LaHgHfBi3 in P2_1/m, monoclinic | r2SCAN+D3(BJ) | DOS within ~0.4 eV of E_F: 0.357 states/eV per atom
MoAl5 in R-3c, rhombohedral | PBEsol+DMFT | computed bandgap energy: 0.00 eV